MgZnO2 [R-3m], -0.8% biaxial strain in the (0001) plane / PBE / static relative permittivity 17
SnSi3C4 [P3m1] / PBEsol / static relative permittivity 11
alpha-Si3N4 / r2SCAN+D3(BJ)-ATM / static relative permittivity 8 [experimental value: static permittivity 7.68 (α, CVD, at 35 GHz, density 3.15 g/cm3)]
orthorhombic BaCl2 / PBEsol / static relative permittivity 10 [experimental value: static permittivity 9.81 (298 K)]